According to r²SCAN, ZnInGaO4 (space group R3m) (ordered model, O site coordinated by 3 Ga and 1 Zn) has an O self-force constant along the softest principal axis of 6.8 eV/Å², an O self-force constant in the principal direction of intermediate stiffness of 19.0 eV/Å² and an on-site IFC of O (stiffest axis) of 19.0 eV/Å².

At the r²SCAN level, Au on Al's site in zinc-blende AlAs (space group F-43m) (remark: this charge state isn't settled) shows a Q_Bader(Au), q = 0 of -0.22 e.

According to HSE06-D3(BJ)//r²SCAN+rVV10 with a ωB97M-V cluster correction, the etch step (*O)SiF3 + PF5(g) → *OPF4 + SiF4(g) (PF5 breaking the last Si-O back bond; once the site has reacted with 1 HF) on α-quartz SiO2(0001) with 9.7 geminal silanols per nm² (1.44 nm² cell) (remark: r2SCAN+rVV10 missed its lab check on barriers; includes a rearrangement after desorption; the saddle covers only part of the step) has an overall E_a (max. rise from any state to a later one, incl. desorption) of 3.07 eV.

At the r²SCAN level, polar orthorhombic (Pca21) ZrO2 with Sn on 6.25% of the cation sites (stress-free, one quasi-random Zr30Sn2O64 cell, uniform polarization reversal with oxygen crossing the cation planes, through Pbcm) (remark: the same calculation in r2SCAN+rVV10 missed its lab check; real films switch at far lower fields) shows an intrinsic coercive field from max. dE/dP along the path, forward switching of 14.2 MV/cm and an ideal coercive field from the steepest point of the switching energy profile, backward of 14.2 MV/cm.

At the transition-state theory on r²SCAN+rVV10 level, the reaction [C8H17S]* + HfCl4 → Cl* + [C8H17S]HfCl3 at a full inhibitor layer of 1-octanethiol (bound by OctSH → C8H17S* + ½ H2; 6.1 per nm²) on clean Cu(111) (in-plane cell area 1.48 nm², pressure of the gas 10 Pa) (remark: not checked against measurements; from a constrained structure, not a true saddle; with estimated vibrations) shows a log10 of the pre-exponential factor for the reaction from the adsorbed state in s⁻¹ at 250 °C of 12.7 and a decadic logarithm of the rate coefficient in s⁻¹ for reaction out of the adsorbed state at 250 °C of -23.1.

At the r²SCAN+rVV10 level, an isolated slab with 8 metal-atom layers built from bulk P21/c Hf0.5Zr0.5O2 in the (-101) orientation (Hf/Zr alternating plane by plane, after adsorption of 1 HCl per side per 35 Å² cell) (remark: not checked against measurements) shows a surface excess stress parallel to the cell edge of length 5.21 Å (positive values indicate tension) of 0.50 N/m, an in-plane surface stress normal to the 5.21 Å lattice vector (positive = tensile) of 2.43 N/m and a shear surface stress along the 5.21 Å cell edge (absolute value) of 0.01 N/m.

According to ωB97X-D3(BJ), gaseous Mo(PF3)2 (name: bis(trifluorophosphine)molybdenum) (remark: a ground state's spin is unsure) has a distance from the molybdenum centre to a ligand phosphorus atom of 2.206 Å and a bond angle ∠(P–Mo–P) of 82 degrees.

According to ωB97X-D3(BJ), the transition state of the gas-phase silylation Ru(MeCp)2 + SiH4 → Ru(MeCp)(SiH3) + MeCpH (singlet path, step 1 of 2; MeCpH: 1-methylcyclopentadiene) has a separation of the hydrogen and carbon atoms between which the reaction forms a bond of 2.87 Å and a bond order (Mayer) of the H–C bond formed on going from reactants to products of 0.00.

At the r²SCAN with semicore states level, an In atom (bonded to 6 O at 2.12 to 2.30 Å) in a-InGaZnO (In:Ga:Zn = 2:1:3) (non-defective cell, melt-quench realization 1) (remark: such values missed their lab check, which had only other elements; a learned potential made the glass) shows a ¹¹⁵In NMR quadrupolar coupling parameter C_Q of 128 MHz.

According to RPBE//rev-vdW-DF2, Al/Ir-terminated IrAl(110) with adsorbed Al(CH3)3F (remark: the same calculation in rev-vdW-DF2 missed its lab check) has a formation energy referenced to solid Al and gas-phase CH4, HF and H2 of 0.42 eV.

According to ωB97X-D3(BJ), gaseous Cr(acac)2⁺ (quartet, cation of: bis(acetylacetonato)chromium) has a Hirshfeld charge q(Cr) of 0.77 e, a Hirshfeld charge on each acetylacetonato ligand of 0.12 e, an integrated spin density on the Cr atom (Hirshfeld partitioning) of 2.81 and a Hirshfeld spin population on each acetylacetonato ligand of 0.10.

At the PBE0-D3(BJ) level, gaseous In(tfac) (tfac: trifluoroacetylacetonato) shows a dipole moment of 3.00 D, a HOMO energy level of -7.09 eV, a calculated HOMO–LUMO gap of 5.18 eV, a zero-point vibrational energy (ZPVE) of 233.6 kJ mol⁻¹, a S⦵(298 K) of 456 J/(mol K) and a harmonic vibrational frequency of the most intense IR band of 1682 cm-1.

According to r²SCAN, an isolated [111] wire in vacuum, 0.96 nm in diameter, of RuAl (space group Pm-3m) (28-atom Al14Ru14 repeat unit) (remark: magnetic here, unlike the bulk, perhaps spuriously) has an average relaxation-induced bond strain with respect to the ideal as-cut geometry of -1.5 % and a max. NW cross-sectional width (nucleus to nucleus) of 8.5 Å.

At the r²SCAN+rVV10 level, (10-10)-oriented β-phase Si3N4 with 3 Cl in place of each of 0.8 N atoms per nm² of its originally bare surface (surface area of 1.32 nm² per cell) (remark: a rebuilt layer, which a real surface needn't reach) shows an avg. Bader partial charge, added Cl on 1 Si of -0.78 e and a mean Cl-Si bond length for added Cl bonded to 1 Si of 2.036 Å.

At the r²SCAN with semicore states level, an In atom (bonded to 5 O at 2.05 to 2.48 Å) in a-InGaZnO (In:Ga:Zn = 2:1:1) (non-defective cell, melt-quench realization 4) (remark: such values missed their lab check, which had only other elements; a learned potential made the glass) shows a ¹¹⁵In NMR quadrupolar coupling parameter C_Q of -324 MHz.

According to r²SCAN, an O atom (bonded to 4 In; 3.43 Å from the defect) at an O vacancy holding two H (charge 0; as two H on metals; the missing O was bonded to 2 In, 1 Ga and 1 Zn; nearest metals Zn at 1.9 Å, In at 2.2 Å, Ga at 2.3 Å, In at 2.6 Å and Zn at 3.1 Å) in a-InGaZnO (In:Ga:Zn = 2:1:2) (remark: such values missed their lab check; a learned potential made the glass; includes a lasting rearrangement of the glass) has a ¹⁷O QCC (C_Q) of -0.87 MHz and a quadrupole asymmetry parameter η of 0.27.

According to harmonic transition-state theory on RPBE//rev-vdW-DF2, the reaction Ir(chd)* + O* → Ir* + cyclo[CH(O)CHCH2CH2CHCH]* on Ir(211) (chd: 1,3-cyclohexadiene) (remark: the barrier may be far too high, as the path may not begin at the reactant's lowest pose) has a log10(k_f/s⁻¹) at 200 °C, per site at unit coverages of -25.3, a log10(k_f/s⁻¹) at 300 °C, per site at unit coverages of -18.5, a log10(k_f/s⁻¹) at 400 °C, per site at unit coverages of -13.7 and a log10 of the backward rate constant in site⁻¹ s⁻¹ at 300 °C and unit coverages of -4.8.

At the RPBE on r²SCAN geometries level, the Al PKA in Al2O3 (corundum structure, PKA coordinated by 6 O, 190-atom supercell, T = 0 K, recoil direction about 3° from [11-20] and 29° from the direction to a bonded neighbor, impact parameter 0.2 Å with the Al atom 4.8 Å ahead, single trajectory at a PKA energy of 42.8 eV) (remark: not checked against measurements) shows a max. PE over trajectory frames (perfect lattice taken as zero) of 27.59 eV.

At the RPBE on r²SCAN geometries level, the N PKA in AlN (space group P63mc) (WZ, PKA coordinated by 4 Al, 192 atoms, 0 K, [0.19 0.81 -1 0.17] recoil, 14° to a PKA→bonded neighbor vector, impact parameter b = 0.4 Å for Al 1.8 Å downrange, single run, E_PKA = 61.6 eV) (remark: not checked against measurements) shows a stored defect energy after relaxation of 9.17 eV.

At the r²SCAN+rVV10 level, the reaction RuCp2 → Ru(C5H5)* + C5H5* (RuCp2 = bis(cyclopentadienyl)ruthenium) on clean Pt(111) (A = 1.07 nm² per cell) (remark: its electronic state is in doubt) shows a Bader charge of the reacting Ru atom at the transition state of 0.66 e.

According to r²SCAN + Boltzmann transport with a constant mean free path, Sc4BCl6 (space group Pbam) (r²SCAN meta-GGA geometry, axes labelled b, a, c from longest to shortest) (remark: this method missed its lab check; so anisotropic that a polycrystal's value can lie far from the mean) has an ordinary Hall effect (OHE) coefficient in a weak a-axis magnetic field at 295 K (negative for electrons) of -15.5 ×10⁻¹⁰ m³/C, an ordinary R_H (B ∥ b, B → 0, 295 K) of -15.7 ×10⁻¹⁰ m³/C, a R_H (ordinary, B → 0, B ∥ c, T = 295 K, negative if electron-like) of -105 ×10⁻¹⁰ m³/C and a low-field ordinary Hall constant at 295 K, averaged over field directions (positive if hole-like) of -45.2 ×10⁻¹⁰ m³/C.

According to HSE, N on O's site in cubic Y2O3 (space group Ia-3) (charge +3, spin 1, about C1 symmetry, nucleus: Y with 6 O at 2.13 to 2.63 Å, 3.39 Å from the atom with the most spin) (remark: this charge is never the stable one) has a Voronoi atomic spin population ρ of 0.005 electrons, a s-orbital spin population in the atom's PAW sphere of 0.001 electrons, a p contribution to the site's PAW-sphere spin magnetisation of 0.004 electrons, an integrated d spin density inside the atomic PAW sphere of 0.002 electrons and a f-projected spin magnetization within the atom's PAW sphere of 0.001 electrons.

At the ωB97M-V//ωB97X-D3(BJ) level, gaseous WHCl4 shows a multiplicity of the most stable spin state of 2.

At the r²SCAN level, an In atom (bonded to 6 O; 3.54 Å from the defect) at an O vacancy holding one H (charge -1; as H on metal; the missing O was bonded to 3 In; nearest metals In at 2.1 Å, In at 2.4 Å, In at 2.5 Å, In at 3.2 Å and In at 3.6 Å) in In2O3 in the amorphous phase (remark: not checked against measurements; a learned potential made the glass; it may ionize in a larger cell; metals trap two of the electrons, and in HSE06 such forms are almost never as stable as charge +1; includes a lasting rearrangement of the glass; without the cell's charged background, about 0.2 eV higher per unit of positive charge; with the core hole its sign may differ) shows an initial-state ΔBE(In 1s) vs. the In mean in the defect-free film of 0.17 eV and an initial-state In 1s core-level shift (CLS) from the same atom's binding energy in the pristine structure of 0.01 eV.

According to HSE06 on r²SCAN+rVV10 geometries, La in place of Hf paired with a vacancy of O at the head-to-tail 90° domain wall on (011) in polar orthorhombic (Pca21) Hf0.5Zr0.5O2 (a twin that exchanges b and c, by the operation (a,c,b), cations ordered in planes that alternate along a, charge +1, defect at (0, 0, 0) and (0.25, -0.25, -0.25) of the non-polar parent's cell, 3-fold O site, one defect per 75 Å² of wall, wall moving with oxygen staying in its cation tetrahedron) (remark: not checked against measurements; the periodic cell distorts the wall's potential step; the wall slides freely from some places; only estimated from the clean wall's barrier; uncorrected for its images' field, which can attract the wall) has a highest overall energy barrier for domain-wall motion past the defect in the easier direction of 0.607 eV and a highest overall energy barrier for domain-wall motion past the defect in the harder direction of 0.609 eV.

According to r²SCAN+rVV10, parallel-stacked 6-layer WSe2 with an AbA BcB AbA BcB AbA BcB sequence (stacking written from the bottom layer up, anion sites capitalized) (remark: not checked against measurements) has a per-interface interlayer cohesive energy of 21.92 meV/Å².

According to HSE06 on r²SCAN geometries, an O atom (bonded to 4 In; 3.91 Å from the defect) at interstitial H (charge -1; as a hydroxyl; nearest metals In at 2.3 Å, In at 2.4 Å, In at 2.4 Å, In at 2.8 Å and In at 2.9 Å) in a-InGaZnO (In:Ga:Zn = 3:1:2) (remark: such values missed their lab check; a learned potential made the glass; it may ionize in a larger cell; metals trap two of the electrons, and in HSE06 such forms are almost never as stable as charge +1) has a ¹⁷O QCC (C_Q) of 2.44 MHz.

According to harmonic transition-state theory on optB88-vdW//rev-vdW-DF2, the reaction CNH2* → CNH* + H* on Sc/Si-terminated ScSi(010) (axes c < a < b) (remark: the same calculation in rev-vdW-DF2 missed its lab check on barriers; the program warned about an electronic state) has a 200 °C forward rate constant, log10(k/s⁻¹) of 6.1, a 300 °C forward rate constant, log10(k/s⁻¹) of 7.4 and a 400 °C forward rate constant, log10(k/s⁻¹) of 8.4.

At the r²SCAN on r²SCAN+rVV10 geometries level, the reaction Si-CH3 + H2 → Si-H + CH4 of one molecule with one Si-CH3 bond in hydrogenated amorphous silicon carbonitride (SiCN:H) with 39% H (modelled as Si36N22C28H54) (at one 1.86 Å bond picked for a low transition state, with the attacked Si bonded to 3 N and 1 C, and the leaving C to 3 H and 1 Si at angles of 109°, 112° and 113° to the bond) (remark: not checked against measurements; the glass is a bond-switching model) shows a pre-reactive complex energy relative to the separated reactants (free molecule and empty glass) of -0.03 eV.

According to r²SCAN, a C atom occupying a Ga lattice site in beta-Ga2O3 (Ga(tet) site, q = +1, relaxed off-site C configuration) has a shortest C–O distance among the neighbors of C and of its initial site of 1.29 Å, a radial force constant for the shortest C–O contact (counting O atoms neighbouring C or its unrelaxed site) of 33.6 eV/Å², a length of each of the 2nd through 3rd shortest C–O contacts, counting neighbors of C and of its unrelaxed position of 1.31 Å, a k_stretch(C–O) for the 2nd–3rd nearest O neighbouring C or its starting site of 26.6 eV/Å², a C–O distance (4th nearest O among the neighbors of C and of its original site) of 2.57 Å and a C–O stretching force constant for the 4th nearest O among the neighbors of C and of its initial site of -1.8 eV/Å².

At the r²SCAN with HSE06 band edges level, a F atom occupying an O lattice site in normal spinel MgAl2O4 (remark: a charge may not be stable; the host's gap may be too narrow; the carriers probably lie mostly on the host's atoms; this method missed its lab check) shows a (+/-) CTL above the VBM of 6.96 eV and a (+/-) CTL below the CBM of 0.22 eV.

According to r²SCAN + a Boltzmann size-effect model, Ni5Al3 (space group Cmmm) (upper face (010), I along [001], single grain, diffuse surfaces (p = 0), lattice parameters with a less than b) (remark: not checked against measurements; its bulk resistivity comes from a calculation that missed its lab check) has a thin-film resistivity at 295 K and 5 nm thickness of 17.1 μΩ-cm, a thin-film resistivity at 295 K and 10 nm thickness of 14.2 μΩ-cm and a thin-film resistivity at 295 K and 20 nm thickness of 12.6 μΩ-cm.